{"formula": "CaF2-type CoSi₂", "case": "+0.75% biaxial strain in the (001) plane", "xc": "DFT-PBEsol", "remark": "doubtful", "mean in-plane stress, positive in tension [GPa]": 1.655}
{"formula": "MoNbTiSi₆", "sg": "P2", "case": "+2.4% biaxial strain in the (001) plane", "xc": "DFT-PBEsol", "volume [Å³/atom]": 14.3}
{"formula": "PdAs₂", "sg": "C2/c", "xc": "PET-OMat-S (machine-learned potential)", "bulk modulus [GPa]": 75}
{"formula": "Mo₂W₃", "sg": "C2/m", "case": "-1.6% biaxial strain in the (001) plane", "xc": "DFT-PBEsol", "volume [Å³/atom]": 15.2}
{"formula": "3R-WS₂", "sg": "R3m", "case": "-3.6% biaxial strain in the (0001) plane", "xc": "GFN1-xTB (tight binding)", "mean electron mass [m_e]": 0.60}
{"formula": "W3MoO12", "sg": "P4/mmm", "case": "+0.5% biaxial strain in the (001) plane", "xc": "SevenNet-0 (machine-learned potential)", "energy relative to the unstrained cell [meV/atom]": 1.317, "mean in-plane stress, positive in tension [GPa]": 2.898}
{"formula": "Ga₄In₄SSe₇", "sg": "P3m1", "case": "at 2 GPa", "xc": "PBE+D3(BJ)", "lattice constant a [Å]": 3.827, "lattice constant c [Å]": 31.36, "density [g/cm³]": 5.523, "mean distance to the nearest neighbour [Å]": 2.526, "shortest distance from Se to its first shell of neighbours [Å]": 2.485, "longest distance from Se to its first shell of neighbours [Å]": 2.607}
{"formula": "ReWSe₄", "sg": "P-6m2", "xc": "PBE+D3(BJ)", "volume [Å³/atom]": 19.5}